We ran DFT (PBEsol) on BeZnGe$_{2}$As$_{4}$ (I$\bar{4}$, No. 82) and found that its Debye temperature from elastic constants is 358.5 K.
We ran WC on Fe$_{6}$CoPt (P4/mmm, No. 123) and found that its density of electronic states g(E) within roughly 0.4 eV on either side of the Fermi level is 0.730 states/eV per atom, its spin polarization P close to the Fermi level is -38.75 % and its max. atomic spin moment m$_{s}$ is 2.741 Bohr magnetons.
When a 2D sheet of TeAsCl (P3m1, No. 156) (1 monolayer) is calculated with r2SCAN+D3(BJ), the computed electronic band gap is 1.97 eV.
When a 2D sheet of gallium sesquisulfide (Cmc2$_{1}$, No. 36) (1 monolayer) is calculated with DFT-LDA (remark: doubtful: it includes the strain energy of another functional's geometry), the heat of formation is -0.72 eV atom⁻¹.
When La$_{6}$AsS$_{5}$ (C2/m, No. 12) is calculated with DFT (r2SCAN), the unit-cell edge length a is 7.273 Å, the cell length b is 12.60 Å, the c is 7.270 Å, the ρ is 5.651 g/cm^3, the avg. NN distance r$_{NN}$ is 2.960 Å and the average distance from As to its 6 nearest neighbors is 2.991 Å.
We ran DFT (PBEsol) on Fe substituting for Mg in Mg3N2 (Ia-3) (1 in 24) and found that its computed HOMO-LUMO gap is 0.000 eV.
When Co substituting for Ni (Co$_{\mathrm{Ni}}$) (site 1 of 3) in Ca$_{2}$Ni$_{3}$P$_{4}$ (P$\bar{4}$m2, No. 115) (site fraction 1/12) is calculated with PET-OMat-S (machine-learned potential), the ΔE$_{sub}$ is 0.13 eV.
When a cubic ruthenium diselenide(001) slab (slab thickness = 12.0 Å) is calculated with DFT (r2SCAN), the avg. NN distance r$_{NN}$ is 2.425 Å, the extent of the slab's atomic coordinates along the surface normal is 10.32 Å and the shortest interatomic distance is 2.344 Å.
We ran MS-PBEl on HfTi$_{4}$NbN$_{6}$ (P4/mmm, No. 123) and found that its density of electronic states g(E) within roughly 0.4 eV on either side of the Fermi level is 0.402 states/eV per atom.
When Hg2Mg7ZnSe2Te8 (Cm) is calculated with PET-OMat-S (machine-learned potential), the cell volume per atom is 32.9 Å³ per atom.
When Al$_{2}$PAs (P2$_{1}$/m, No. 11) is calculated with r2SCAN+D4, the average electron effective mass is 0.22 m0.
When Ca$_{2}$Pt$_{3}$InGa$_{4}$ (P$\bar{4}$m2, No. 115) is calculated with r2SCAN+SOC, the density of electronic states g(E) within roughly 0.4 eV on either side of the Fermi level is 0.426 states/eV per atom.
We ran GAM on a neutral Ir-on-Cu antisite defect (Ir$_{\mathrm{Cu}}$) in Ti$_{2}$Ir$_{2}$NiCuGa$_{2}$ (P$\bar{4}$m2, No. 115) (32-atom supercell, referenced to the pure elements) (remark: doubtful: it includes the strain energy of another functional's geometry) and found that its energy of formation is -1.46 eV.
We ran r2SCAN+D3(BJ) on a neutral Ti-on-Pt antisite defect (Ti$_{\mathrm{Pt}}$) in TiPtS$_{3}$Se (Cm, No. 8) (36-atom supercell, referenced to the pure elements) and found that its energy of formation is -3.05 eV.
When Sn substituting for Pb (Sn$_{\mathrm{Pb}}$) in In$_{2}$PbCl$_{2}$Br$_{2}$ (P$\bar{1}$, No. 2) (site fraction 1/5) is calculated with OFR2, the computed largest spacing between adjacent energy levels near the Fermi level is 1.877 eV and the computed HOMO-LUMO gap is 1.877 eV.
When Zn substituting for Pd (Zn$_{\mathrm{Pd}}$) in La$_{2}$CoPdC (P4/mmm, No. 123) (site fraction 1/6) is calculated with r2SCAN+rVV10, the ΔE$_{sub}$ is 0.86 eV.